DFT results

We ran PBE0-D4//rev-vdW-DF2 on solid Ru(C11H18)(cod) (C11H18 has SMILES C=C(CC(C)=C([CH2-])C)[C-](C)C) (molecular crystal, space group P21/c, 4 formula units per primitive cell) (remark: the same calculation in rev-vdW-DF2 missed its lab check on differences between like compounds) and found that its static sublimation energy (no vibrations) is 101.8 kJ/mol, its sublimation enthalpy at 298 K (estimated as the static energy minus 2RT) is 96.9 kJ/mol and its D4 dispersion part of the static sublimation energy is 119.2 kJ/mol.
We ran r²SCAN+SOC on BaAg2Ge2 (barium silver germanide) (I4/mmm) (r2SCAN structure) and found that its product ρλ of resistivity and mean free path (constant mean free path, along a) is 18.3 ×10⁻¹⁶ Ω m², its product ρλ of resistivity and mean free path (constant mean free path, along c) is 11.6 ×10⁻¹⁶ Ω m² and its product ρλ of resistivity and mean free path (constant mean free path, from the conductivity's mean over directions) is 15.3 ×10⁻¹⁶ Ω m².
When the Cr–Ba pair (neutral atoms, isolated) (lowest electronic state found, positive if the Ba end is positive) is calculated with scalar-relativistic r²SCAN, the dipole moment (2.2 Å apart) is 4.78 D, the dipole moment (2.4 Å apart) is 4.15 D, the dipole moment (2.6 Å apart) is 3.85 D and the dipole moment (2.8 Å apart) is 1.70 D.
We ran PBE0-D3(BJ)//ωB97X-D3(BJ) on gaseous Ta(NtBu)(NH2)3 (name: triamido(tert-butylimido)tantalum) (remark: not checked against measurements; the ion is at best metastable) and found that its adiabatic electron affinity is -0.39 eV and its anion vertical detachment energy is 0.64 eV.
We ran DFT (r2SCAN) on C on B's site in cubic BAs (F-43m) and found that its unpaired electrons (charge +1) is 0.0, its unpaired electrons (charge 0) is 1 and its local moment on the C atom (charge 0, in its PAW sphere) is 0.14 μB.
When cyclic CH2CH2CH2CHCH adsorbed on the Si-terminated TiSi(210) surface (lattice parameters b < c < a) is calculated with rev-vdW-DF2, the zero-point energy change on adsorption is 0.01 eV, the net Bader charge on the adsorbate is -0.09 e, the work function change on adsorption (one adsorbate per 0.97 nm²) is -0.64 eV and the highest harmonic wavenumber of the adsorbate is 3099 cm-1.
When a Cu(i) center in zinc-blende gallium(III) arsenide (F-43m) (charge +1) is calculated with DFT (PBEsol) (remark: rough, as it relaxed to another structure than r2SCAN's; that move may be an artifact of one k-point), the distance from Cu to As (the 4 nearest As) is 2.51 Å and the distance from Cu to Ga (the 6 nearest Ga) is 2.88 Å.
When an O atom (bonded to 2 In, 1 Ga and 1 Zn; 2.83 Å from the defect) at interstitial H (charge -1; as a hydroxyl; nearest metals Ga at 2.4 Å, In at 2.4 Å, In at 2.7 Å, Ga at 2.9 Å and In at 2.9 Å) in amorphous 5:1:3 indium-gallium-zinc oxide is calculated with HSE06 on r²SCAN geometries (remark: such values missed their lab check; a learned potential made the glass; the structure isn't a minimum in HSE06; metals trap two of the electrons, and in HSE06 such forms are almost never as stable as charge +1; includes a lasting rearrangement of the glass), the quadrupole coupling C_Q of ¹⁷O is 4.29 MHz.